{"compound": "TaPt4", "space_group": "I4/m", "method": "EAM (force field)", "second-order elastic constant C44 [GPa]": 58.31, "Poisson's ratio from the Hill-averaged bulk and shear moduli": 0.440, "aggregate compressional wave velocity V_P [km/s]": 3.503, "transverse wave speed c_T in a polycrystalline solid [km/s]": 1.145, "Debye temperature from elastic constants [K]": 155.0}
{"compound": "Fe4Ni", "space_group": "R-3m", "system": "(10-11) surface, film 6.3 angstroms in thickness", "method": "EAM (force field)", "surface formation energy [J/m2]": 1.63}